Calculated properties

tetragonal Ni8As in I4/mmm / DFT (r2SCAN) / bulk modulus: 208 GPa
monoclinic Zr8O2N3(221) slab in C2/m / DFT (r2SCAN) / surface energy: 1.51 J/m²
monoclinic NaScS2O8 in C2/m / G0W0@r2SCAN / theoretical band gap by G0W0: 8.16 eV
Ag2HgSnTe2Se2 in C2 / a search for surface states (r2SCAN+rVV10) (remark: a narrow gap among heavy atoms, without spin-orbit coupling) / theoretical reach of empty surface states into the gap: 0.00 eV / theoretical reach of filled surface states into the gap: 0.00 eV / theoretical part of the gap that surface states fill: 0.00 eV